Simulation summary

We ran LAK with a full core hole on r2SCAN geometries on an O atom (of a hydroxyl; neighbours In at 2.07 Å (which has 6 O), In at 2.17 Å (5 O); H at 0.979 Å; 0.98 Å from the defect) at interstitial H (charge +1; as a hydroxyl; nearest metals In at 2.5 Å, In at 2.5 Å, In at 2.7 Å, Zn at 3.0 Å and In at 3.3 Å) in amorphous In-Ga-Zn oxide (In:Ga:Zn = 2:1:2) (1 eV broadening, energy scale calibrated to ZnO's measured peak) (remark: such values missed their lab check; a learned potential made the glass) and found that its oxygen K-edge XAS onset (0.25 Mb cross-section threshold) is 533.15 eV, its O K-edge XAS centroid (528–548 eV) is 539.14 eV, its position of the 1st of 3 absorption peaks at the O K edge is 534.5 eV, its absorption peak position E_peak at the O K edge (peak 2 of 3) is 536.4 eV and its E_peak (O K-edge absorption, peak 3 of 3) is 539.6 eV. When Co substituting for Al at the Σ11 (113)[1-10] symmetric tilt grain boundary in L12 Al3Sc (1.81 solute atoms per nm²) is calculated with r²SCAN (remark: the solute's site lies off the boundary plane; the functionals differ on the solute's moment), the m_Co, magnetic moment of the Co solute is 1.59 μB. We ran GGA-PBEsol on the band of the antisymmetric N-H stretch of weakly hydrogen-bonded NH2 bonded to Si (3 modes per cell) at the reacting site before the step N-H* + SiPh(OMe)3 → N-SiPh(OMe)2* + MeOH on β-Si3N4(0001) with 6.0 NH2/nm² and 6.0 NH/nm² (1.5 nm² per periodic cell) (remark: not checked against measurements; rough, from few k-points) and found that its IR band intensity per simulation cell (sum over both field directions parallel to the surface) is 110 km/mol. We ran DLPNO-CCSD(T)/CBS//B3LYP-D4 plus ωB97M-V/SMD solvation on the aqueous cleavage of the Si-O bond of Si(OH)3-OH by H3PO4 (1 further explicit water, etchant at 1 mol/L, associative path) (remark: this method missed its lab check; the change with temperature is unreliable) and found that its log10 k (Eyring, per bond, k in s⁻¹, 80 °C, 1 M etchant) is 2.1 and its log10 k (Eyring, per bond, k in s⁻¹, 160 °C, 1 M etchant) is 2.2. We ran ωB97X-D3(BJ) on the vapor-phase conversion of W(CH3)6 to W(N(CH3)2)(CH3)5 by ligand exchange with SiH3N(CH3)2 (byproduct SiH3CH3) and found that its r(W–C) of the reacting bond in the first reactant is 2.13 Å, its MBO of the reacting W–C bond in reactant 1 is 1.09, its Hirshfeld charge of W in the first reactant is 0.64 e, its separation between the Si and N atoms of the second reactant's reacting bond is 1.72 Å, its MBO(Si–N) for the reacting bond in the second reactant is 1.11 and its q(Si) (Hirshfeld, second reactant) is 0.34 e. When *HCHO → *HCO + *H on PF3*-precovered Ir(111), 2.9 PF3* nm⁻² (slab cell with a surface area of 1.03 nm²) is calculated with harmonic transition-state theory on optB88-vdW//rev-vdW-DF2 (remark: the same calculation in rev-vdW-DF2 missed its lab check on clean surfaces' barriers; any barrier to entering the layer is left out; the saddle is mainly another motion than the bond's breaking), the decadic logarithm of the reactive sticking coefficient at 300 °C in the absence of blocking by the layer is 0.0. We ran r2SCAN with half a core hole on an O atom (neighbours Zn at 1.90 Å (which has 4 O), Zn at 1.95 Å (4 O), In at 2.09 Å (5 O), Zn at 2.09 Å (5 O); 3.29 Å from the defect) at an O vacancy (charge 0; the missing O was bonded to 1 In, 1 Ga and 1 Zn; nearest metals Ga at 1.6 Å, In at 2.4 Å, Zn at 2.5 Å, Zn at 2.8 Å and In at 3.0 Å) in amorphous InGaZnO4 quenched at 270 K/ps (remark: such values missed their lab check; a learned potential made the glass; it may ionize in a larger cell) and found that its chemical shift of the O K absorption edge onset vs. the same atom with the defect absent is -0.64 eV and its O K-edge XAS centroid shift vs. the same atom in the defect-free structure is -0.01 eV. We ran B2GP-PLYP-D3(BJ)//ωB97X-D3(BJ) on the gas-phase dissociative ionization e⁻ + MnCp(CO)2(CNMe) → MnCp(CO)(CNMe)⁺ + CO + 2 e⁻ (CNMe: methyl isocyanide) (remark: this method's mean absolute error is over its lab check's limit; a ground state's spin is unsure) and found that its minimum energy thermochemically required for the reaction at 0 K is 9.07 eV. When a Zn atom (bonded to 3 O; 2.13 Å from the defect) at an O vacancy holding two H (charge +2; as one H on metal and a hydroxyl; the missing O was bonded to 4 Zn; nearest metals Zn at 1.8 Å, Zn at 1.9 Å, Zn at 2.1 Å, Zn at 2.4 Å and Zn at 3.4 Å) in amorphous Ga-Zn oxide (Ga:Zn = 1:2) is calculated with r²SCAN (remark: not checked against measurements; a learned potential made the glass; without the cell's charged background, about 0.2 eV higher per unit of positive charge; with the core hole its sign may differ), the initial-state contribution to the Zn 1s binding energy shift from the average over Zn atoms in the defect-free film is 0.97 eV and the initial-state contribution to the Zn 1s binding energy shift, referenced to the same atom with no defect present is 0.04 eV. When a surface Zn atom (bonded to 3 O, and to O of the adsorbate; 1.3 Å below the adsorbate-free surface's top heavy atom) beside the adsorbed product of the step O-H* + Sn(OMe)4 → O-Sn(OMe)3* + MeOH on hydroxylated wurtzite ZnO(0001) with a bridging OH density of 5.6 × 10¹⁴ cm⁻² (surface coverage 0.92 nm⁻²) is calculated with r2SCAN ΔSCF on r2SCAN+rVV10 geometries (remark: its lab check passed, but had no case like this; the slab has an unscreened polarization field; the slab's own field lowers the top's lines by roughly 0.2 eV against the substrate's; its calibration, in a metal, may not carry over; the product may have lower forms), the Zn 2p3/2 binding energy (referenced to the vacuum level of the adsorbate-free surface, calibrated to one measured line) is 1024.38 eV. When a shorted capacitor of polar (Pca21) ZrO2 (111) between Ru(0001) electrodes (6 cation planes thick, hcp Ru strained to fit the film, abrupt single-domain model, polarization counted from cubic fluorite, with 1/2 F added for each outermost cation at its top interface, polarized away from the top interface, planes counted from the interface that the polarization points away from) is calculated with r2SCAN+rVV10 (remark: not checked against measurements), the average Bader charge of the cations in cation plane 1 is 2.68 e, the average Bader charge of the cations in cation plane 2 is 2.68 e, the average Bader charge of the cations in cation plane 3 is 2.68 e, the average Bader charge of the cations in cation plane 4 is 2.68 e, the average Bader charge of the cations in cation plane 5 is 2.68 e and the average Bader charge of the cations in cation plane 6 is 2.52 e. When an O atom (of a hydroxyl; neighbours Zn at 1.96 Å (which has 4 O), In at 2.21 Å (6 O), In at 2.39 Å (6 O); H at 1.009 Å; 1.01 Å from the defect) at interstitial H (charge +1; as a hydroxyl; nearest metals Zn at 2.4 Å, In at 2.6 Å, In at 2.7 Å, In at 2.8 Å and Zn at 2.8 Å) in a-In-Zn-O (cation ratio In:Zn = 5:1) is calculated with r²SCAN (remark: such values missed their lab check; a learned potential made the glass), the ¹⁷O C_Q is -3.85 MHz and the quadrupole asymmetry parameter η is 0.23. We ran r2SCAN+rVV10 on the etch step (*Si)2SiF2 + Br(g) → (*Si)SiBrF2 + *Si• (Br• breaking the Si-Si back bond; once the site has reacted with 1 F2) on Si(100)-(2×1), with one F on each dimer atom (1.18 nm² cell) (remark: the path was followed in a higher electronic state; without the halogen atom's spin-orbit coupling) and found that its zero-point vibrational energy correction to the reaction energy, separated reactants to product is 0.02 eV. We ran PBEsol on r2SCAN geometries on vacancy-assisted calcium migration in AlOs (Pm-3m) (substitutional on the Al site, paired with V_Al) (remark: not checked against measurements; in the lowest pair an atom of Os has filled the Al vacancy and left its own site empty) and found that its solute–vacancy binding energy (positive = attractive) is 0.77 eV. When the reaction Ni(EtCp)2(g) → Ni(s) + 2 cyclo[C(CHCH3)CHCHCHCH](g) + H2(g) is calculated with ωB97M(2) with measured sublimation enthalpies (remark: the same calculation in ωB97M-V missed its lab check), the ΔH_rxn(298 K) is 2.49 eV. When the gas-phase reaction HfCpCl3 + Si(OH)(NH2)3 → Hf(OSi(NH2)3)CpCl2 + HCl (second reactant: a molecular model of a silanol on nitride; surface modeled: silicon nitride) is calculated with ωB97M-V//ωB97X-D3(BJ) (remark: not checked against measurements; the new group bends back onto the metal, which a surface may not allow), the ΔrH(298 K) is -21.4 kJ mol⁻¹, the reaction free energy ΔG at 100 °C and 1 bar is 4.2 kJ mol⁻¹, the reaction free energy ΔG at 200 °C and 1 bar is 11.6 kJ mol⁻¹, the reaction free energy ΔG at 300 °C and 1 bar is 18.9 kJ mol⁻¹ and the reaction free energy ΔG at 400 °C and 1 bar is 26.4 kJ mol⁻¹.